First-principles data

formula & space group & system & theory & result & experiment \\
\hline
RbNaZn2P2 & P4mm & - & HSE & lattice constant a 4.120 Å; length of lattice vector c 8.171 Å; crystal density 3.605 g/cm^3; average distance from each atom to its closest neighbor 2.721 Å & - \\
chalcopyrite-type BeSiP$_2$ & - & - & r²SCAN & lattice constant a 5.117 Å; length of lattice vector c 10.20 Å; crystal density 2.463 g/cm^3; average distance from each atom to its closest neighbor 2.194 Å; average distance from P to its 4 nearest neighbors 2.214 Å & - \\
InAl$_4$As$_4$Sb & R3m & - & r²SCAN & lattice constant a 4.144 Å; length of lattice vector c 50.86 Å; crystal density 4.242 g/cm^3; average distance from each atom to its closest neighbor 2.495 Å & - \\
defect chalcopyrite CdAl2Se4 & I-4 & - & r²SCAN & lattice constant a 5.820 Å; length of lattice vector c 10.77 Å; crystal density 4.389 g/cm^3; average distance from each atom to its closest neighbor 2.437 Å & a = 5.747, c = 10.68 Å (defect chalcopyrite, 298 K), density = 4.54 g/cm³ (defect chalcopyrite) \\
YSeI & Pmmn & -3% (001) biaxial strain & HSE06+D3 & lattice constant a 4.099 Å; unit cell dimension b 5.444 Å; length of lattice vector c 9.574 Å; crystal density 4.583 g/cm^3; average distance from each atom to its closest neighbor 2.844 Å; shortest I–neighbor distance in the first coordination shell 3.011 Å & - \\
Nb-Ni compound Nb$_4$Ni & Fmmm & under 4 GPa & r²SCAN & lattice constant a 3.395 Å; unit cell dimension b 4.282 Å; length of lattice vector c 22.18 Å; crystal density 8.866 g/cm^3; average distance from each atom to its closest neighbor 2.634 Å; shortest Ni–neighbor distance in the first coordination shell 2.569 Å & - \\
gamma-TiAl & P4/mmm & - & r²SCAN & lattice constant a 2.812 Å; length of lattice vector c 4.061 Å; crystal density 3.871 g/cm^3; average distance from each atom to its closest neighbor 2.812 Å; minimum nearest-neighbour distance for Al 2.812 Å & TiAl (tetragonal P4/mmm): a = 2.831, c = 4.067 Å (phase in multiphase Ta-doped Ti-Al alloy, XRD Rietveld refinement); TiAl (γ, L1_0, P4/mmm): density = 3.837 g/cm³ \\
MgSe2 & Pnnm & - & GGA-PBEsol & lattice constant a 5.207 Å; unit cell dimension b 6.442 Å; length of lattice vector c 4.076 Å; crystal density 4.427 g/cm^3; average distance from each atom to its closest neighbor 2.486 Å; minimum nearest-neighbour distance for Mg 2.690 Å & - \\